DFT results

[PBEsol] baddeleyite-type titanium(IV) oxide (P21/c, monoclinic), +1.5% isotropic strain within the (001) plane: first-shell O bond distance (max.) = 2.239 Å, strain perpendicular to the (001) plane = -1.038 %
[PBEsol] BiTiLaO6 (P312, trigonal): computed bandgap energy = 1.79 eV